Relaxed structures from a DFT study of the gas-phase protolysis In(OH)2Cl + H2O → In(OH)3 + HCl

They can include metastable forms and fragments. Learned potentials proposed many of the starting structures.

The reactants' complex (1 Cl, 4 H, 1 In and 3 O atoms, singlet), relaxed in ωB97X-D3(BJ):
9
pbc="F F F"
In -0.439 -0.547 0.145
Cl -2.721 -0.942 0.104
O 0.434 -0.011 1.85
H -0.099 -0.169 2.635
O 0.711 -1.2 -1.338
H 0.276 -1.826 -1.925
O 0.228 1.545 -0.526
H 0.886 1.336 -1.209
H 0.724 1.814 0.265
